Calculated properties

Formula & System & Functional & Mean Fermi velocity ⟨vF⟩ [10⁵ m/s] & Elastic strain energy [meV atom⁻¹] & Longitudinal stress in uniaxial tension (+) or compression (−) [GPa] \\
\hline
cubic YSn3 & -3.6% uniaxial strain along [111], other dimensions held & PBEsol & 7.179 & 11.90 & -4.439 \\